ωB97M-V//r²SCAN+rVV10 gives the reaction O-AlMe2* + N2O → O-AlMe(OMe)* + N2 (oxidant's insertion; following O-H* + AlMe3 → O-AlMe2* + CH4; the grafted Al is bonded to one O and one OH of the surface) on α-cristobalite SiO2(101) with 4.9 single silanols per nm² (1.63 nm² cell) (remark: not checked against measurements) a ΔE‡ (from the adsorbed state) of 1.92 eV, an apparent barrier referenced to separated reactants of 1.58 eV, a reverse barrier from the adsorbed products of 5.84 eV and an overall energy barrier including desorption (largest rise from any state to a later one) of 1.92 eV.